tetragonal Ga2SiY in P4/mmm by r²SCAN -> Y 4d orbital occupancy per atom 2.5, centroid of the occupied Y 4d PDOS (EF = 0) -3.17 eV, Ga 4s orbital occupancy per atom 1.2, centroid of the occupied Ga 4s PDOS (EF = 0) -6.15 eV, Ga 4p orbital occupancy per atom 1.9, centroid of the occupied Ga 4p PDOS (EF = 0) -3.68 eV
rhombohedral CsNaSbTl in R3m by r2SCAN+rVV10 -> energy above the hull (EAH) 38 meV per atom, atomisation energy per atom 2.19 eV/atom, density 5.09 g/cm^3, formation energy E_f calculated with spin–orbit coupling (SOC) -0.428 eV/atom
orthorhombic MoNbTi2 in Cmcm by r²SCAN -> ΔHf -0.03 eV/atom
trigonal LaO9Pu2Rb3 in P3m1 by r²SCAN -> in-plane (ab) electron effective mass 24 mₑ, electron effective mass along the c axis 19 mₑ